Task: estimate the DFT (PBEsol) result for MnB(100) in Cmcm (5.8 Å film).
Answer: total magnetic moment per atom 0.97 Bohr magnetons per atom

Task: estimate the r2SCAN+rVV10 result for CuMnBiSe<sub>3</sub>(010) in P2<sub>1</sub>/m (7.8 Å film) (remark: not the ground state).
Answer: total magnetic moment per atom 0.83 Bohr magnetons per atom

Q: What does HISS give for SrV<sub>3</sub>O<sub>8</sub> in C2/m?
A: The total magnetic moment per atom is 0.08 Bohr magnetons per atom.

Task: estimate the r2SCAN+rVV10 result for LaCoSb<sub>2</sub> in P4/nmm.
Answer: total magnetic moment per atom 0.33 Bohr magnetons per atom

Q: What does DFT (r2SCAN) give for the (110) surface of ZrTiFe2 in P4/mmm (4.3 Å film) (remark: doubtful)?
A: The total magnetic moment per atom is 0.51 Bohr magnetons per atom.

Q: What does LDA+U give for a 2D sheet of MnS<sub>2</sub>O<sub>6</sub>F<sub>2</sub> in P-3 (1 layer)?
A: The total magnetic moment per atom is 0.45 Bohr magnetons per atom.

Q: What does DFT (r2SCAN) give for the (010) surface of ZrMnGe in Pnma (5.6 Å film)?
A: The total magnetic moment per atom is 0.90 Bohr magnetons per atom.

Q: What does DFT (PBEsol) give for Ti<sub>2</sub>PdCu<sub>2</sub>Zn<sub>2</sub>(10-11) in R-3m (3.6 Å film)?
A: The total magnetic moment per atom is 0.19 Bohr magnetons per atom.

Task: estimate the rev-vdW-DF2 result for a 2D sheet of MnS<sub>2</sub> in R-3m (1 layer).
Answer: total magnetic moment per atom 0.93 Bohr magnetons per atom

Q: What does DFT (r2SCAN) give for Co<sub>4</sub>PtNi(110) in Pmm2 (8.2 Å film)?
A: The total magnetic moment per atom is 1.46 Bohr magnetons per atom.

Q: What does DFT (PBEsol) give for Co<sub>2</sub>PtNi<sub>4</sub> in Imm2?
A: The total magnetic moment per atom is 0.91 Bohr magnetons per atom.

Q: What does hybrid DFT (HSE06) give for WV<sub>2</sub>IrO<sub>8</sub>(100) in Imm2 (9.8 Å film)?
A: The total magnetic moment per atom is 0.19 Bohr magnetons per atom.

Q: What does DFT (r2SCAN) give for Ti<sub>4</sub>FeZn(110) in P4/mmm (8.3 Å film)?
A: The total magnetic moment per atom is 0.34 Bohr magnetons per atom.

Task: estimate the r2SCAN+SOC result for CeRuAsO(100) in P4/nmm (4.1 Å film).
Answer: total magnetic moment per atom 0.26 Bohr magnetons per atom

Q: What does DFT (PBEsol) give for a (100) slab of ScHfCu (about 8 Å thick, with Li for the outermost Cu) (remark: doubtful)?
A: The total magnetic moment per atom is 0.09 Bohr magnetons per atom.

Task: estimate the DFT (r2SCAN) result for the (100) surface of BaCoTe2O8 in C2/m (12.7 Å film).
Answer: total magnetic moment per atom 0.25 Bohr magnetons per atom